We ran DFT-HSE06 on MgGa2GeO6 (P2_1/c, #14) (carriers: electrons) and found that its electron mass in HSE06, in the lightest direction is 0.32 mₑ, its electron mass in HSE06, in the heaviest direction is 0.35 mₑ, its assured density-of-states mass of the electrons in HSE06 is 0.32 mₑ, its complexity factor of the electrons in HSE06 is 1, its assured complexity factor of the electrons in HSE06 is 1 and its least vertical distance from the electrons' band to the next, near its edge, in HSE06 is 2.25 eV.
When the Co6InGe(1 1 2) surface (P4/mmm, #123) is calculated with DFT-r2SCAN, the work function is 4.75 eV.
When a tetragonal CoPt(001)/zinc-blende AlSb(100) junction is calculated with r2SCAN+rVV10, the shortest distance across is 2.41 Å and the interface dipole is -0.00818 eV.
We ran r2SCAN+rVV10 on an orthorhombic MoO3(100)/rhombohedral NaInS2(10-14) junction and found that its work of separation is 0.430 J/m², its shortest distance across is 2.32 Å and its interface dipole is 0.768 eV.
When Al0.6875Ga0.3125As0.4375P0.5625/In0.5Al0.5As0.625P0.375, (110) orientation, at the in-plane lattice constant of In0.3125Al0.6875P is calculated with HSE06 + spin-orbit coupling, the hole barrier from the first layer into the second is -0.402 eV and the calculated first layer's gap is 2.02 eV.
We ran DFT-r2SCAN on a-Ti0.7Nb0.3O2.15 on GaN (remark: a learned potential made the glass) and found that its insulator density is 3.27 g/cm³ and its insulator's optical permittivity is 4.10.
When rhombohedral Ni3Se2(01-12) on top of orthorhombic BaSiO3(001) is calculated with r2SCAN+rVV10 with HSE06 band edges (remark: this method failed a lab check: a barrier's change between two metals on one substrate), the electron barrier is 3.95 eV and the hole barrier is 2.51 eV.
We ran r2SCAN+rVV10 on a monoclinic Pt5Se4(001)/cubic Ag2O(110) junction and found that its shortest distance across is 2.16 Å and its interface dipole is 1.00 eV.
We ran r2SCAN+rVV10 with HSE06 band edges on a hexagonal MnTe(10-12)/brownmillerite-type Ca2Al2O5(110) stack and found that its valence offset (film less substrate) is 1.32 eV and its conduction offset (film less substrate) is -2.90 eV.
We ran r2SCAN+rVV10 on Cd(0001)/YVO4(110) (zircon structure) and found that its spacing is 2.64 Å.
When a cubic BaF2(110)/cuprite Cu2O(110) stack, fit 2 is calculated with r2SCAN+rVV10 with HSE06 band edges, the valence offset (film less substrate) is -4.26 eV and the conduction offset (film less substrate) is 2.63 eV.
When MgZnS2 (Pna2_1, #33) is calculated with DFT-r2SCAN, the energy of formation is -1.31 eV/atom.
We ran r2SCAN+rVV10 with HSE06 band edges on P4/nmm LaOF(101) on I-42d AgAlSe2(101), fit 2 and found that its valence offset (film less substrate) is -1.59 eV and its conduction offset (film less substrate) is 2.49 eV.
We ran r2SCAN+rVV10 on I4/mmm Ba4As2O(001) on R-3m Sb2Te3(0001) and found that its work of separation is 0.509 J/m², its shortest distance across is 3.56 Å and its interface dipole is -1.42 eV.
We ran r2SCAN+rVV10 on Dy3FeGe3 (C2/m, #12) (remark: 4f moments left out) and found that its net moment is 0.00 μB/atom.
We ran r2SCAN+rVV10 on FeI2 in bilayer form (remark: this method failed a lab check: normal stiffness) and found that its normal stiffness is 38.2 GPa/nm.
We ran DFT-r2SCAN on the hexagonal Laves phase VBe2(10-12) surface and found that its surface energy is 2.96 J/m2.
We ran DFT-r2SCAN on Mo on In2AsP(110) and found that its interface energy is 0.839 J/m².
When tetragonal NbAs(103) on top of monoclinic Ta2O5(110) is calculated with r2SCAN+rVV10 with HSE06 band edges (remark: this method failed a lab check: a barrier's change between two metals on one substrate), the electron barrier is 1.77 eV and the hole barrier is 2.92 eV.
When a hexagonal Re(0001)/cubic RuSi(100) junction is calculated with r2SCAN+rVV10 (remark: this method failed a lab check: work of separation), the work of separation is 4.74 J/m².
We ran HSE06 + spin-orbit coupling on Al0.0625Ga0.9375As0.8125Sb0.1875/Ga0.25Al0.75As, (001) orientation, at the in-plane lattice constant of In0.5625Al0.4375P and found that its electron barrier from the first layer into the second is 0.223 eV, its hole barrier from the first layer into the second is 0.622 eV, its calculated first layer's gap is 1.07 eV and its calculated second layer's gap is 1.92 eV.
When lithium azide (C2/m, #12) is calculated with r2SCAN+rVV10, the volume is 10.4 Å³/atom.
When Fm-3m KF(100) on Pm-3m SrTiO3(100) is calculated with r2SCAN+rVV10, the work of separation is 1.80 J/m², the shortest distance across is 2.07 Å and the interface dipole is -2.26 eV.
We ran r2SCAN+rVV10 on P6/mmm ScB2(10-11) on P21/c Sr2B2O5(001) (remark: this method failed a lab check: work of separation) and found that its work of separation is 0.942 J/m².